{"compound": "TlCuThSe3", "space_group": "#63", "method": "GGA-PBE", "volumetric mass density [g/cm^3]": 7.18, "energy relative to competing phases [meV/atom]": -62, "energy of cohesion [eV/atom]": 4.36}
{"compound": "GdSi", "space_group": "Pnma", "method": "r²SCAN", "volumetric mass density [g/cm^3]": 6.90, "energy relative to competing phases [meV/atom]": 12, "energy of cohesion [eV/atom]": 5.18, "density of states at the Fermi level [per eV per atom]": 0.46, "measured": "density = 6.976 g/cm³ (X-ray)"}
{"compound": "La2O2(SO4)", "space_group": "#15", "method": "r²SCAN", "volumetric mass density [g/cm^3]": 5.44, "energy relative to competing phases [meV/atom]": -121, "energy of cohesion [eV/atom]": 6.05, "measured": "density = 5.58 g/cm³ (X-ray density)"}
{"compound": "LuMn2B2", "space_group": "#139", "method": "r²SCAN", "volumetric mass density [g/cm^3]": 8.70, "energy relative to competing phases [meV/atom]": 24, "energy of cohesion [eV/atom]": 5.08, "density of states at the Fermi level [per eV per atom]": 0.40}